Calculated properties

Cl/Si(001)-(2×1) with ε∥ = −3.0%, reaction SiH4(g) + Cl* → H* + SiH3Cl(g) (exchange with a surface group; the two bonds swap partners) at a surface Si atom, periodic surface cell, 2.22 nm²
functional: HSE06-D3(BJ)//r2SCAN+rVV10
remark: not checked against measurements
forward reaction barrier from the adsorbed state: 1.61 eV
ΔE‡ measured from the infinitely separated reactants: 1.46 eV
reverse reaction barrier relative to the adsorbed product state: 1.24 eV

brookite TiO2 with 4 Al for Ti and 2 O vacancies in 16 formula units, relaxed to zero stress, lowest-energy configuration sampled
functional: r2SCAN+rVV10
remark: this method missed its lab check; these methods wrongly put other TiO2 phases below rutile; the brookite cell's phonons weren't tested
total energy with respect to the rutile phase: 4.0 meV per formula unit

NH2* decomposition into NH* and H* on ruthenium (0001) precovered with 5.9 NH nm⁻², cell cross-section 1.02 nm^2
functional: RPBE//rev-vdW-DF2
remark: not checked against measurements; the layer rearranges into a lower form than its reference
ΔE_rxn (species adsorbed separately): -0.34 eV

[PtCl5(H2O)]− in water, octahedral coordination, spin singlet
functional: B3LYP-D4/C-PCM with no outer waters
bond length r(O-H) at the H bearing the most positive charge: 0.977 angstrom
ZPE correction: 83.6 kJ/mol
coordination number of Pt: 6

gaseous TeO2Cl, name: chlorodioxotellurium
functional: ωB97X-D3(BJ)
highest O Hirshfeld spin population: 0.86
spin population (Hirshfeld) of the chlorine atom: 0.02

bare CoSi2(111), ending in a Si-Co-Si trilayer, intact adsorbed SiH(NMe2)3, coverage 0.91 per nm²
functional: r2SCAN on r2SCAN+rVV10 geometries
remark: at best metastable, as a reacted form is lower
work function (WF) of the surface with the adsorbed species: 2.83 eV

V_O near the a-ZrO2/a-Al2O3 interface, interface 2, depth 0.3 Å into a-Al2O3, CN(Al) = 1, CN(Zr) = 2
functional: HISS
remark: one site in one model; one charge is only metastable; the defect moves or rebonds away from this site; not converged with the cell's size; a lower structure may be missing; the same calculation in HSE06 missed its lab check
(+2/+1) charge transition level above the a-ZrO2 VBM: 6.44 eV

gaseous PdCp(NH2)⁺, doublet, cation of: amido(cyclopentadienyl)palladium
functional: B2GP-PLYP-D3(BJ)//ωB97X-D3(BJ)
remark: spin-contaminated
electronic energy difference E(quartet) − E(doublet): 0.51 eV

N3≡Ga• dangling bond near the Al2O3/Al0.25Ga0.75N(0001) interface, 0.9 Å into the Al0.25Ga0.75N from interface 1, the Ga face, (0001), of Al0.25Ga0.75N against Al2O3, total charge 0, reaction: Ga-H + H2O → Ga-OH + H2
functional: r2SCAN + transition-state theory with a kT/h prefactor
remark: one path at one site in one model; the products have a lower arrangement; not checked against measurements
log10 of the reverse-reaction rate per second with zero-point vibrational energy correction, 125 °C: 3.5
log10 of the reverse-reaction rate per second with zero-point vibrational energy correction, 400 °C: 7.6

monoclinic HfO2 (space group P21/c), Au on Hf's site, charge -1
functional: r²SCAN
remark: such values missed their lab check, which had only other elements
initial-state Hf 4f core-level binding energy shift relative to the pristine crystal for an atom 3.0 Å from the defect center: 0.01 eV
initial-state Hf 4f core-level binding energy shift relative to the pristine crystal for an atom 3.2 Å from the defect center: -0.05 eV
initial-state Hf 4f core-level binding energy shift relative to the pristine crystal for an atom 3.5 Å from the defect center: -0.39 eV
initial-state Hf 4f core-level binding energy shift relative to pristine bulk for an atom 3.6 Å from the defect center (3rd highest value among 3 inequivalent site types at that distance): -0.32 eV
initial-state Hf 4f core-level shift (ΔBE) from pristine bulk for one atom in the shell 3.6 Å from the defect center, ranked 2nd of the shell's 3 site classes by decreasing value: -0.26 eV
initial-state Hf 4f core-level binding-energy shift relative to the perfect crystal (single atom 3.6 Å from the defect center, highest value among 3 inequivalent sites at that distance): -0.16 eV

Mo(110) (clean surface), reaction Hf(NMe2)4 → Hf(NMe2)3* + NMe2* (Hf(NMe2)4 = tetrakis(dimethylamido)hafnium), simulation cell cross-section 1.12 nm²
functional: RPBE//r2SCAN+rVV10
remark: r2SCAN+rVV10 missed its lab check on barriers; a higher saddle may lie on the way
transition-state energy relative to the adsorbed state: 0.54 eV
transition-state level, with the zero of energy at the separated reactants: 0.47 eV

Ti(CH3NCH2)(N(CH3)2)* on Al-terminated Al3Ti(110)
functional: rev-vdW-DF2
remark: the program warned about an electronic state
longest C–N bond in the adsorbed species: 1.48 angstrom

clean GaN(10-10), reaction NH2N(CH3)2(g) → NH2* + N(CH3)2* (dissociative adsorption; NH2 goes to the N atom and N(CH3)2 to the Ga atom) at two top atoms that surface each other across a trough (bare Ga and bare N), 1.32 nm² cell
functional: rev-vdW-DF2//r2SCAN+rVV10
remark: not checked against measurements
ΔE_ads before reaction (negative if bound): -2.10 eV
energy change on going from the separated reactants to the product: -1.31 eV

amorphous InZnO_x (In/Zn = 2/1), In atom (bonded to 6 O; 3.43 Å from the defect) at an O vacancy holding one H (charge +1; as H on metal; the missing O was bonded to 3 In and 1 Zn; nearest metals Zn at 1.8 Å, In at 2.1 Å, In at 2.3 Å, In at 2.6 Å and In at 3.4 Å)
functional: LAK on r2SCAN geometries
remark: such values missed their lab check, which had only other elements; a learned potential made the glass
C_Q(¹¹⁵In): -98 MHz

zinc-blende-type AlN alloyed with Mg and Sn at cation fractions of 4.17% and 4.17%, respectively, zero stress, one Al44Mg2Sn2N48 special quasirandom structure (SQS)
functional: r2SCAN+rVV10
crystal volume per cation-sublattice site: 21.31 Å3

In+Nb co-substituted HfO2 with the tetragonal P42/nmc structure (cation-site fractions: 6.25% In, 6.25% Nb), zero stress, one Hf28In2Nb2O64 special quasirandom structure (SQS)
functional: r2SCAN+rVV10
remark: the tetragonal cell is distorted, and is tetragonal only on average
crystal volume per cation-sublattice site: 33.30 Å3

gaseous SiHBrI2, name: bromodiiodosilane
functional: ωB97M-V without VV10//ωB97X-D3(BJ)
remark: not checked against measurements
orientationally averaged static electronic polarizability: 17.3 Å3

single Mo atom on freestanding monolayer 1H-WS2 with an O_S substitutional defect in the upper face, adsorbed from above
functional: r2SCAN+rVV10
QTAIM charge of Mo: 0.99 e
local magnetic moment on the Mo atom from Hirshfeld partitioning: 3.12 Bohr magnetons
total magnetic moment: 4 Bohr magnetons
shortest Mo-O distance: 1.93 angstrom
shortest Mo-S distance: 2.52 angstrom
shortest Mo-W distance: 2.71 angstrom

elementary step *SiCl3OC(CH3)(CHC(CH3)(O)) → *acac + *SiCl3 over RuSi(110) (CsCl-type, Ru/Si-terminated), acac: acetylacetonate
functional: harmonic transition-state theory on optB88-vdW//rev-vdW-DF2
remark: the same calculation in rev-vdW-DF2 missed its lab check on barriers; DFT didn't follow the whole path
log10 of the reverse rate constant in s⁻¹ at 300 °C, per site at unit coverages: -0.2
log10 of the reactive sticking coefficient at 300 °C: -2.5

CH3C(C)NH2 on Rh(111)
functional: r2SCAN+rVV10//rev-vdW-DF2
remark: the same calculation in rev-vdW-DF2 missed its lab check; the slab's lower magnetic state isn't used
formation energy referenced to gas-phase CH4, NH3 and H2: 2.16 eV

methylated amorphous SiO2 as a model for SiOCH, with 2.8 Si–CH3 nm⁻² and 1.4 OH nm⁻², reaction O-H* + Ru(acac)3 → O-Ru(acac)2* + Hacac (Ru(acac)3 = tris(acetylacetonato)ruthenium) at a full inhibitor layer of acetic acid (bound by AcOH + OH* → C2H3O2* + H2O; 0.7 per nm²), simulation cell cross-section 1.45 nm²
functional: r2SCAN+rVV10
remark: one patch of a glass that a learned potential made; the slab may have a lower form
Bader atomic charge of the H atom taking part in the reaction, at the transition state: 0.67 e
Bader atomic charge of the Ru atom taking part in the reaction, at the transition state: 1.70 e

amorphous InGaZnO4 of low density (4.75 g/cm³), O atom (bonded to 2 In and 1 Ga; 3.31 Å from the defect) at interstitial H (charge +1; as a hydroxyl; nearest metals Zn at 2.6 Å, Zn at 2.6 Å and In at 3.1 Å)
functional: HSE06 on r2SCAN geometries
remark: such values missed their lab check; a learned potential made the glass
electric quadrupole coupling constant C_Q of the O-17 nucleus: 4.45 MHz

TiCpCl3 adsorbed on Si-terminated TiSi(210) (axes b < c < a)
functional: detailed balance with unit sticking on rev-vdW-DF2
remark: this method missed its lab check on binding energies
base-10 logarithm of the desorption rate constant in s⁻¹ at 200 °C: -3.1
base-10 logarithm of the desorption rate constant in s⁻¹ at 300 °C: 0.6
base-10 logarithm of the desorption rate constant in s⁻¹ at 400 °C: 3.1

reaction of NbCl5 with HCOOH to form Nb(HCOO)Cl4 and HCl in the gas phase
functional: CCSD(T)//ωB97X-D3(BJ)
remark: the same calculation in ωB97M-V missed its lab check on transition metals' reaction enthalpies
enthalpy of reaction at 298 K: -22.7 kJ/mol

adsorbate-free W(100), one impact of a neutral 15 eV He atom, incident along the normal, on a line that passes 0.42 Å from W at the top and 1.76 Å from W 1.5 Å below the top, slab at 0 K
functional: r2SCAN molecular dynamics
remark: not checked against measurements; one trajectory, not a mean
number of ruptured substrate bonds in the final configuration: 0.00

tetragonal IrLaGe3 (space group #107), r2SCAN-relaxed structure
functional: r2SCAN+SOC + Boltzmann transport with a constant mean free path
remark: the same calculation in r2SCAN missed its lab check
n_H(295 K) from the magnitude of the mean Hall coefficient: 3.68 ×10²² cm⁻³
Hall mobility per nanometre of carrier mean free path (T = 295 K): 0.734 cm²/(V s)

Si(110)–SiO2 interface, Si atom (bonded to 4 O at 1.61 to 1.63 Å; 5.5 Å into the amorphous SiO2 from the interface) in a stack
functional: HSE
remark: one small model of the interface
IAO partial charge on Si in the ground state: 1.83 e

C2/m β-Ga2O3 with 8.33% Al-for-Ga substitution (3.2×10²¹ dopants per cm³), periodically repeated neutral dopants, site with 6 O neighbors and point symmetry m, r2SCAN lattice constants of the pristine host, no SOC
functional: r²SCAN
remark: not checked against measurements; another form is close in energy, and other methods may prefer it
doping-induced valence band edge shift (aligned at the host cores): 0.040 eV
Bloch character retained by the valence band edge: 98 %
VBM weight on Al: 0.1 %
CBM shift upon doping, with host-core alignment: 0.095 eV
CBM spectral weight: 99 %
projection of the CBM state onto Al: 2.0 %

gaseous GaCl2I, name: dichloroiodogallium
functional: ωB97M-V//ωB97X-D3(BJ)
remark: not checked against measurements; probably a little low, as the bonds to iodine come out too short
EA_vert: 0.62 eV
vertical detachment energy of the anion: 3.15 eV

zinc-blende boron arsenide, C_B center, charge state +1, free-carrier scattering neglected, defect concentration 1 × 10²⁰ cm⁻³
functional: PBEsol (partly with r2SCAN force constants) + T-matrix and Boltzmann transport
remark: the same calculation in r2SCAN missed its lab check on dopants that give free carriers
avg. phonon-defect scattering rate (ΔM only, f = 1.5 THz): 6.4e-05 ns⁻¹
avg. phonon-defect scattering rate (ΔM only, f = 2 THz): 0.00021 ns⁻¹
avg. phonon-defect scattering rate (ΔM only, f = 3 THz): 0.0013 ns⁻¹
avg. phonon-defect scattering rate (ΔM only, f = 4 THz): 0.0067 ns⁻¹
avg. phonon-defect scattering rate (ΔM only, f = 6 THz): 0.013 ns⁻¹
avg. phonon-defect scattering rate (ΔM only, f = 8 THz): 0.0025 ns⁻¹

In-Ga-Zn oxide (amorphous, 1:3:2 metal atomic ratio), In atom (neighbours O at 2.10, 2.12, 2.15, 2.17, 2.25 and 2.32 Å; nearest metal Ga at 2.91 Å; 5.04 Å from the defect) at an O vacancy (charge +1; the missing O was bonded to 1 In, 1 Ga and 1 Zn; nearest metals Zn at 1.7 Å, Ga at 1.9 Å, In at 2.6 Å, Ga at 3.0 Å and Ga at 3.0 Å)
functional: r²SCAN
remark: not checked against measurements; a learned potential made the glass; this method's Ga and In couplings were 30 to 70% too small in two measured radicals; the isotropic part lacks core polarization; this form is never the stable one in HSE06
¹¹⁵In Fermi contact hyperfine coupling: 72.8 MHz
principal value of A(¹¹⁵In) with the smallest magnitude: 70.4 MHz
intermediate-magnitude principal value of the ¹¹⁵In hyperfine tensor: 70.6 MHz
largest-magnitude eigenvalue of the In-115 hyperfine matrix: 77.5 MHz

hexagonal Lu8Te (space group #189), r2SCAN-relaxed structure
functional: PBEsol + Boltzmann transport with a constant relaxation time
remark: the same calculation in r2SCAN missed its lab check on Hall coefficients for a constant mean free path; a component's sign depends on the scattering that is assumed; so anisotropic that a polycrystal's value can lie far from the mean
ordinary Hall effect (OHE) coefficient in a weak a-axis magnetic field at 295 K (negative for electrons): -4.43 ×10⁻¹⁰ m³/C
ordinary Hall coefficient R_0 in the low-field limit (T = 295 K, H ∥ c, negative for electrons): -35.7 ×10⁻¹⁰ m³/C
direction-averaged initial slope dρ_H/dB of the ordinary Hall resistivity at 295 K (negative if electron-like): -14.9 ×10⁻¹⁰ m³/C